amorphous Ga-Zn oxide (Ga:Zn = 1:5), O atom (bonded to 1 Ga and 2 Zn; 3.59 Å from the defect) at an O vacancy holding one H (charge -1; as H on metal; the missing O was bonded to 4 Zn; nearest metals Zn at 1.6 Å, Zn at 1.8 Å, Zn at 2.1 Å, Zn at 2.3 Å and Zn at 3.1 Å) by HSE06 on r2SCAN geometries (remark: such values missed their lab check; a learned potential made the glass; it may ionize in a larger cell; metals trap two of the electrons, and in HSE06 such forms are almost never as stable as charge +1) => ¹⁷O NMR quadrupolar coupling parameter C_Q 5.14 MHz
a-In–Ga–Zn–O with cation ratio In:Ga:Zn = 2:3:1, O atom (neighbours Ga at 1.83 Å (which has 4 O), In at 2.12 Å (4 O), In at 2.13 Å (4 O); 2.69 Å from the defect) at an O vacancy (charge 0; the missing O was bonded to 3 In; nearest metals In at 1.4 Å, In at 2.1 Å, In at 2.2 Å, Ga at 3.1 Å and Zn at 3.3 Å) by HSE06 on r2SCAN geometries (remark: such values missed their lab check; a learned potential made the glass) => ¹⁷O NMR quadrupolar coupling parameter C_Q 5.59 MHz, quadrupolar asymmetry parameter η_Q 0.61
indium gallium oxide (amorphous, 1 In per 2 Ga), O atom (bonded to 3 Ga; 3.11 Å from the defect) at an O vacancy (charge +2; the missing O was bonded to 3 Ga; nearest metals Ga at 1.9 Å, Ga at 2.2 Å, Ga at 2.6 Å, In at 2.8 Å and Ga at 3.1 Å) by LAK on r2SCAN geometries (remark: such values missed their lab check; a learned potential made the glass; includes a lasting rearrangement of the glass) => ¹⁷O NMR quadrupolar coupling parameter C_Q 4.54 MHz
indium gallium oxide (amorphous, 2 In per 1 Ga), O atom (bonded to 2 In and 1 Ga; 2.63 Å from the defect) at an O vacancy holding one H (charge -1; as H on metal; the missing O was bonded to 4 In; nearest metals In at 2.0 Å, In at 2.2 Å, In at 2.4 Å, In at 2.6 Å and Ga at 3.4 Å) by r2SCAN (remark: such values missed their lab check; a learned potential made the glass; it may ionize in a larger cell; metals trap two of the electrons, and in HSE06 such forms are almost never as stable as charge +1; includes a lasting rearrangement of the glass) => ¹⁷O NMR quadrupolar coupling parameter C_Q 4.59 MHz, quadrupolar asymmetry parameter η_Q 0.65
amorphous In-Ga-Zn oxide (In:Ga:Zn = 1:2:1), O atom (bonded to 1 In, 1 Ga and 1 Zn; 3.82 Å from the defect) at interstitial H (charge +1; as a hydroxyl; nearest metals Zn at 2.3 Å, In at 2.4 Å, Ga at 2.6 Å, In at 2.6 Å and Ga at 2.8 Å) by r2SCAN (remark: such values missed their lab check; a learned potential made the glass) => ¹⁷O NMR quadrupolar coupling parameter C_Q 3.82 MHz, quadrupolar asymmetry parameter η_Q 0.59
amorphous InGaZnO4 (cooled at 3 K/ps), O atom (bonded to 1 In, 1 Ga and 2 Zn; to 1 In and 3 Zn without the defect; 2.91 Å from the defect) at an O vacancy with one H 2.1 Å away (charge -1; as H on metal; the missing O was bonded to 2 In, 1 Ga and 1 Zn; the metals nearest to the vacant site are In at 1.3 Å, In at 2.1 Å, Ga at 2.3 Å, Zn at 2.7 Å and Ga at 3.4 Å) by HSE06 on r2SCAN geometries (remark: such values missed their lab check; a learned potential made the glass; metals trap two of the electrons, and in HSE06 such forms are almost never as stable as charge +1) => ¹⁷O NMR quadrupolar coupling parameter C_Q 2.56 MHz
indium gallium oxide (amorphous, 1 In per 5 Ga), O atom (bonded to 3 Ga; 3.58 Å from the defect) at an O vacancy (charge 0; the missing O was bonded to 3 Ga; nearest metals Ga at 1.5 Å, Ga at 1.7 Å, Ga at 1.9 Å, Ga at 3.6 Å and Ga at 3.6 Å) by LAK on r2SCAN geometries (remark: such values missed their lab check; a learned potential made the glass) => ¹⁷O NMR quadrupolar coupling parameter C_Q 5.83 MHz
amorphous Ga-Zn oxide (Ga:Zn = 1:1), O atom (bonded to 2 Ga and 2 Zn at 1.91 to 2.25 Å), defect-free, quenched sample 8 by r2SCAN with semicore states (remark: such values missed their lab check; a learned potential made the glass) => ¹⁷O NMR quadrupolar coupling parameter C_Q 3.73 MHz